Calculated properties

a-InGaZnO$_4$ (low density, 5.53 g/cc), O atom (bonded to 2 In, 1 Ga and 1 Zn; 3.47 Å from the defect) at an O vacancy with one H 2.7 Å away (charge -1; as H on metal; the missing O was bonded to 2 In and 1 Zn; the metals nearest to the vacant site are Zn at 1.7 Å, In at 1.7 Å, In at 2.3 Å, Zn at 3.2 Å and In at 3.3 Å) by DFT (r2SCAN) (remark: not checked against measurements; a learned potential made the glass; metals trap two of the electrons, and in HSE06 such forms are almost never as stable as charge +1; without the cell's charged background, about 0.2 eV higher per unit of positive charge; with the core hole its sign may differ) -> initial-state O 1s core-level shift (CLS) from the mean O binding energy in the defect-free film 0.30 eV, ΔE$_B$(O 1s, initial state) with respect to the same site in the defect-free cell -0.34 eV
the aqueous oxidation of the Si-Si bond of SiHF2-SiH3 (a cluster model of silicon) by peracetic acid with HF, 3 further explicit waters, etchant at 1 mol/L, its parts already together, multistep oxidation by LC-ωPBE-D3(BJ)/SMD//B3LYP-D4 (remark: this method missed its lab check) -> Gibbs energy of activation at 25 °C taken as the largest increase from the reactants or any preceding minimum 70.9 kJ/mol, log10 of the Eyring rate constant per bond (s⁻¹) at 25 °C and 1 M preassociated etchant 0.4